r2SCAN+rVV10, harmonic predicts that the beryllium tin antimonide BeSnSb2 [No. 122] has a r2SCAN frequency of the softest cell-doubling mode (imaginary shown as negative) of 46 cm^-1, a highest optical phonon frequency at the Gamma point calculated with r2SCAN without LO/TO splitting of 492 cm^-1, a r2SCAN wavenumber of the lowest Γ-point optical phonon (negative when imaginary) of 59 cm^-1, an average phonon frequency (r2SCAN) of 204 cm^-1, a zero-point energy (r2SCAN) of 38.0 meV per atom and an upper bound over lower bound of the lowest forbidden phonon frequency range (DFT-r2SCAN, 1 if there is none) of 1.11. r2SCAN+rVV10, harmonic predicts that Sc5SiTe4 [No. 87] has a r2SCAN frequency of the softest cell-doubling mode (imaginary shown as negative) of 51 cm^-1, a highest optical phonon frequency at the Gamma point calculated with r2SCAN without LO/TO splitting of 380 cm^-1, a r2SCAN wavenumber of the lowest Γ-point optical phonon (negative when imaginary) of 70 cm^-1, an average phonon frequency (r2SCAN) of 162 cm^-1, a zero-point energy (r2SCAN) of 30.0 meV per atom and an upper bound over lower bound of the lowest forbidden phonon frequency range (DFT-r2SCAN, 1 if there is none) of 1.16. r2SCAN+rVV10, harmonic gives NiAs-type scandium monotelluride [No. 194] a r2SCAN frequency of the softest cell-doubling mode (imaginary shown as negative) of 50 cm^-1, a highest optical phonon frequency at the Gamma point calculated with r2SCAN without LO/TO splitting of 219 cm^-1, a r2SCAN wavenumber of the lowest Γ-point optical phonon (negative when imaginary) of 122 cm^-1, an average phonon frequency (r2SCAN) of 146 cm^-1, a zero-point energy (r2SCAN) of 27.2 meV per atom and an upper bound over lower bound of the lowest forbidden phonon frequency range (DFT-r2SCAN, 1 if there is none) of 1.06. r2SCAN+rVV10, harmonic gives intermetallic La3ZnSn2 [No. 62] a r2SCAN frequency of the softest cell-doubling mode (imaginary shown as negative) of 25 cm^-1, a highest optical phonon frequency at the Gamma point calculated with r2SCAN without LO/TO splitting of 177 cm^-1, a r2SCAN wavenumber of the lowest Γ-point optical phonon (negative when imaginary) of 40 cm^-1, an average phonon frequency (r2SCAN) of 102 cm^-1, a zero-point energy (r2SCAN) of 19.0 meV per atom and an upper bound over lower bound of the lowest forbidden phonon frequency range (DFT-r2SCAN, 1 if there is none) of 1.15. r2SCAN+rVV10, harmonic predicts that calcium selenate (CaSeO4) [No. 88] has a r2SCAN frequency of the softest cell-doubling mode (imaginary shown as negative) of 86 cm^-1, a highest optical phonon frequency at the Gamma point calculated with r2SCAN without LO/TO splitting of 869 cm^-1, a r2SCAN wavenumber of the lowest Γ-point optical phonon (negative when imaginary) of 152 cm^-1, an average phonon frequency (r2SCAN) of 402 cm^-1, a zero-point energy (r2SCAN) of 74.7 meV per atom and an upper bound over lower bound of the lowest forbidden phonon frequency range (DFT-r2SCAN, 1 if there is none) of 1.1. r2SCAN+rVV10, harmonic predicts that the mercury zinc telluride HgZn3Te4 [No. 31] has a r2SCAN frequency of the softest cell-doubling mode (imaginary shown as negative) of 25 cm^-1, a highest optical phonon frequency at the Gamma point calculated with r2SCAN without LO/TO splitting of 188 cm^-1, a r2SCAN wavenumber of the lowest Γ-point optical phonon (negative when imaginary) of 26 cm^-1, an average phonon frequency (r2SCAN) of 117 cm^-1, a zero-point energy (r2SCAN) of 21.8 meV per atom and an upper bound over lower bound of the lowest forbidden phonon frequency range (DFT-r2SCAN, 1 if there is none) of 1.13. r2SCAN+rVV10, harmonic predicts that In2AsP [No. 115] has a r2SCAN frequency of the softest cell-doubling mode (imaginary shown as negative) of 45 cm^-1, a highest optical phonon frequency at the Gamma point calculated with r2SCAN without LO/TO splitting of 302 cm^-1, a r2SCAN wavenumber of the lowest Γ-point optical phonon (negative when imaginary) of 59 cm^-1, an average phonon frequency (r2SCAN) of 176 cm^-1, a zero-point energy (r2SCAN) of 32.8 meV per atom and an ω_upper/ω_lower of the lowest phonon gap (r2SCAN+vdW, 1 for no gap) of 1.16. r2SCAN+rVV10, harmonic predicts that InGaTe [P3m1] has a r2SCAN frequency of the softest cell-doubling mode (imaginary shown as negative) of 30 cm^-1, a highest optical phonon frequency at the Gamma point calculated with r2SCAN without LO/TO splitting of 137 cm^-1, a r2SCAN wavenumber of the lowest Γ-point optical phonon (negative when imaginary) of 70 cm^-1, an average phonon frequency (r2SCAN) of 85 cm^-1, a zero-point energy (r2SCAN) of 15.9 meV per atom and an upper bound over lower bound of the lowest forbidden phonon frequency range (DFT-r2SCAN, 1 if there is none) of 1.